First-principles data

[HSE06] (11-20)-oriented rhombohedral InGa3N2As2 surface (R3m, #160), 5.4 Å thin film: calculated Eg (direct) = 1.367 eV
[vdW-DF3-opt1] orthorhombic ordered Si0.5Ge0.125Sn0.375 (Pmm2, #25), neutral antisite silicon on the tin sublattice (Si_{Sn}) (next to 1 Ge, 2 Si and 1 Sn), 32-atom cell, μi = μi(pure element) (remark: doubtful: it includes the strain energy of another functional's geometry): E_form = -0.11 eV
[LDA] (10-11)-oriented rhombohedral Co5Te6 surface (R-3, #148), 5.4 Å thin film (remark: doubtful: it includes the strain energy of another functional's geometry): specific surface energy = 0.66 J m-2
[HSE06] monoclinic CsRb3Cd2Sn2 (Pm, #6): calculated maximum gap around the Fermi energy = 0.576 eV, calculated energy gap between occupied and unoccupied states = 0.576 eV
[r2SCAN-L] (110)-oriented tetragonal CaSc4Ga5 surface (P4/mmm, #123), 7.1 Å thin film: calculated VBM–CBM gap = 0.00 eV
[SOGGA] monoclinic CsHf2Br9 (P2/c, #13), tellurium at the bromine position (Te_{Br}) (site 2 of 5), site fraction 1/36: net magnetic moment of the simulation cell (spin only) = 1.004 μB, largest on-site spin moment = 0.430 μB
[r²SCAN] hexagonal Fe7B3 (P63mc, #186), neutral interstitial carbon (C_{i}), Fe-rich environment, 40 atoms per supercell: E_form = 1.36 eV
[HSE06] tetragonal W8Cr (I4/mmm, #139): formation enthalpy = 0.14 eV per atom
[HSE06] orthorhombic Ca2Fe2P2CN (Imma, #74): calculated VBM–CBM gap = 0.00 eV
[r²SCAN] orthorhombic Ta2AuAl (Immm, #71), copper at the gold position (Cu_{Au}), site fraction 1/9: electronic density of states near the Fermi level (within about 0.4 eV) = 0.551 states/eV per atom
[GGA-PBEsol] tetragonal MgPd2Cu (P4/mmm, #123), neutral antisite palladium on the magnesium sublattice (Pd_{Mg}), supercell size: 32 atoms: electronic density of states near the Fermi level (within about 0.4 eV) = 0.322 states/eV per atom
[optPBE-vdW] Nb2Ir9Rh (P4/mmm), neutral Rh vacancy, 48-atom cell, from the pure elements (remark: doubtful: it includes the strain energy of another functional's geometry): E_form = 1.07 eV
[LDA] BaAgSi (P213), (001) surface, 13.6 Å film: electronic density of states near the Fermi level (within about 0.2 eV) = 0.570 states/eV per atom
[PET-OMat-S (machine-learned potential)] Nb4WGe3 (I4/mcm): c44 = 73.04 GPa, Poisson's ratio νH in the Hill approximation = 0.281, polycrystalline P-wave velocity = 5.686 km s⁻¹, polycrystalline transverse sound velocity = 3.137 km s⁻¹, Debye temperature ΘD from the average sound velocity = 407.6 K
[vdW-DF2] TiNbSi2As2 (P4mm), Mo substituting for Ti, 1 in 4 (remark: doubtful: it includes the strain energy of another functional's geometry): substitution energy E_sub = 1.04 eV
[PBEsol+SOC] Fe2PtNi (I4/mmm): magnetization M = 1.62 Bohr magnetons per atom